[DFT-r2SCAN] CaAgF5 in P-1, no. 2: number of electrons in occupied 4d states per Ag atom = 8.9, normalized first moment of the occupied Ag 4d projected density of states about the VBM = -3.79 eV, number of electrons in occupied 2p states per F atom = 5.7, normalized first moment of the occupied F 2p projected density of states about the VBM = -2.80 eV
[r²SCAN+rVV10] NaHgSb in P63mc: number of electrons in occupied 5d states per Hg atom = 9.9, normalized first moment of the occupied Hg 5d projected density of states about E_F = -7.87 eV, number of electrons in occupied 5s states per Sb atom = 1.8, normalized first moment of the occupied Sb 5s projected density of states about E_F = -9.60 eV, number of electrons in occupied 5p states per Sb atom = 4.4, normalized first moment of the occupied Sb 5p projected density of states about E_F = -2.66 eV